Calculated properties

Q: What does PBEsol give for InGaP2 [P3m1] (-4.5% biaxial strain in the (0001) plane)?
A: The volume is 21.2 Å³/atom.

Q: What does WC give for Mg2Cd6S3Se5 [Cm] (+2% biaxial strain in the (001) plane, other dimensions held)?
A: The calculated min. direct gap is 0.842 eV.

Q: What does PBEsol give for NiCuIn [P3m1]?
A: The a-axis lattice constant is 4.269 Å, the c-axis length is 10.60 Å, the mass per unit volume is 9.416 g/cm³, the mean nearest-neighbour distance is 2.555 Å, the minimum first-shell distance around Cu is 2.578 Å and the maximum distance from Cu to its first-shell neighbors is 3.104 Å.

Q: What does RPBE give for PdPt3Ge2Si2 [Pm] (remark: doubtful: it includes the strain energy of another functional's geometry)?
A: The formation enthalpy is -0.53 eV/atom.

Q: What does HSE06@PBE give for Ca3PbF8 [Cmmm] (-1.5% biaxial strain in the (001) plane)?
A: The calculated min. direct gap is 6.522 eV.

Task: estimate the PBEsol result for MgPb3ZnTe5 [Cm].
Answer: volume 31.2 Å³/atom

Q: What does PBEsol give for MgCdCu4Si2Se8 [Pm] (+2% biaxial strain in the (001) plane)?
A: The electron effective mass m* is 0.08 m₀.

Task: estimate the LDA result for BaTiO3 [Pm-3m] (on the lattice of BaSnO3).
Answer: isotropic Poisson ratio (VRH) 0.192, longitudinal acoustic velocity (polycrystalline average) 6.374 km s⁻¹, S-wave velocity of the polycrystalline material 3.936 km s⁻¹ and θ_D from elastic constants 540.5 K
Measurements on unstrained BaTiO3 (P4mm) find a Poisson's ratio of 0.325 (298 K), a longitudinal speed of sound of 5.65 km/s (density 5.5 g/cm3) and a transverse speed of sound of 3.03 km/s (density 5.5 g/cm3).

Q: What does mBJ give for anatase TiO2 [I41/amd] (-1% uniaxial strain along [001])?
A: The calculated bandgap is 3.15 eV.
Experiment gives unstrained TiO2 (anatase, I41/amd) a band gap of 3.2 eV (bulk value).

Task: estimate the HSE06@PBE result for beta-LiGaO2.
Answer: calculated min. direct gap 5.031 eV
In experiments on it, the band gap is 5.6 eV (orthorhombic).

Task: estimate the vdW-DF-cx result for CuAgGa2Se4 [I-4] (remark: doubtful: the gap is so narrow that the bands may be crossed or inverted).
Answer: calculated bandgap 0.08 eV

Q: What does r2SCAN give for HfZrO4 [P-4m2] (remark: doubtful: it includes the strain energy of another functional's geometry)?
A: The formation enthalpy is -3.82 eV/atom.